Task: estimate the r2SCAN result for CoAg₄ [I4/m].
Answer: magnetic moment 0.4 μB/atom

Task: estimate the r2SCAN+rVV10 result for Co5NiPt3 [P31m].
Answer: magnetic moment 1.2 μB/atom

Task: estimate the PBEsol result for AuAg₂MnS₄ [I4̄2m] (biaxially strained by +0.5% in the (001) plane).
Answer: magnetic moment 0.2 μB/atom

Q: What does BEEF-vdW give for Ni₄Mn₄Fe [I4/mmm] (remark: not the ground state; doubtful)?
A: The magnetic moment is 0.1 μB/atom.

Q: What does r2SCAN+rVV10 give for CoCaOS [Cmc2₁]?
A: The magnetic moment is 0.0 μB/atom.

Task: estimate the TM result for NiAg₂GeS₄ [I4̄].
Answer: magnetic moment 0.2 μB/atom

Q: What does AM05 give for GaMn₃N [P4̄m2] (using the Mn₃AgN cell parameters)?
A: The magnetic moment is 0.0 μB/atom.

Q: What does optB88-vdW give for Mo₂Ta₂Se₅Te₃ [P3m1]?
A: The magnetic moment is 0.0 μB/atom.

Task: estimate the PBEsol result for TaFeNiAl [F-43m].
Answer: magnetic moment 0.3 μB/atom

Q: What does optB88-vdW give for YTiAg4 [Cmmm] (on the lattice of YScAg4)?
A: The magnetic moment is 0.2 μB/atom.

Task: estimate the PBEsol+SOC result for CeSH [P6₃/mmc] (using the CeSeH cell parameters).
Answer: magnetic moment 0.3 μB/atom

Task: estimate the LDA (VWN) result for CoMnSe₂ [P4̄m2] (remark: doubtful).
Answer: magnetic moment 0.3 μB/atom

Q: What does PBEsol give for NiPdIn₂ [P4/mmm] (using the Mg₂PdNi cell parameters)?
A: The magnetic moment is 0.0 μB/atom.

Q: What does r2SCAN+SOC give for CdNi₅ [P4/mmm]?
A: The magnetic moment is 0.5 μB/atom.

Q: What does vdW-DF2 give for NdCsO₂ [R3̄m]?
A: The magnetic moment is 0.8 μB/atom.

Q: What does r2SCAN give for B2 NiMn [Pm-3m]?
A: The magnetic moment is 2.4 μB/atom.